Crystal & Space group & System & Functional & Remark & Result & expt. \\
\hline
trigonal ReMo2ZrS8 & P3m1 & +2.4% (0001) biaxial strain & optB88-vdW & doubtful & density of states within about 0.4 eV of the Fermi level 0.275 states/eV per atom & - \\
Co10Rh5Ni & Pm & - & GGA-PBEsol & - & density of states within about 0.4 eV of the Fermi level 1.185 states/eV per atom; spin polarisation near the Fermi level -15.27 %; largest spin moment on one atom 1.773 μB & - \\
monoclinic BiSnAu10 & C2 & uniaxial strain ε = -1.6% along [100] & GGA-PBEsol & - & density of states within about 0.4 eV of the Fermi level 0.307 states/eV per atom & - \\
monoclinic TiZrN2 & C2/m & ordered C2/m structure & LAK & - & density of states within about 0.4 eV of the Fermi level 0.382 states/eV per atom & - \\
trigonal W3NbS7Se & P3m1 & - & DFT-LDA & - & density of states within about 0.4 eV of the Fermi level 0.205 states/eV per atom & - \\
tetragonal Co8W3Ti & P-4m2 & - & GGA-PBE & - & density of states within about 0.4 eV of the Fermi level 1.541 states/eV per atom; spin polarisation near the Fermi level -9.62 %; largest spin moment on one atom 0.345 μB & - \\
HfTaNbC3 & P3m1 & - & PW91 & - & density of states within about 0.4 eV of the Fermi level 0.287 states/eV per atom & - \\
rhombohedral cobalt aluminide & R-3m & FM ordering & DFT-LDA & - & density of states within about 0.4 eV of the Fermi level 1.000 states/eV per atom; spin polarisation near the Fermi level -27.39 %; largest spin moment on one atom 0.597 μB & - \\
orthorhombic nickel oxide & Cmce & same cell size and shape as SnO & DFT-LDA & - & density of states within about 0.4 eV of the Fermi level 1.153 states/eV per atom; spin polarisation near the Fermi level -83.30 %; largest spin moment on one atom 1.484 μB & unstrained NiO (Fm-3m): ordered moment 1.9 μB (for Ni) \\
hexagonal TaFeSe4 & P-6m2 & (10-10)-layered antiferromagnetic order & rVV10 & - & density of states within about 0.4 eV of the Fermi level 0.713 states/eV per atom; largest spin moment on one atom 1.663 μB; energy relative to the ferromagnetic start 49.87 meV per Fe atom & - \\
Au4Co5Sn3 & P3m1 & - & GGA-PBEsol & - & density of states within about 0.4 eV of the Fermi level 1.068 states/eV per atom; spin polarisation near the Fermi level -59.69 %; largest spin moment on one atom 1.658 μB & - \\
trigonal TaHfVC3 & P-3m1 & uniaxial strain ε = +0.8% along [0001] & rVV10 & - & density of states within about 0.4 eV of the Fermi level 0.352 states/eV per atom & - \\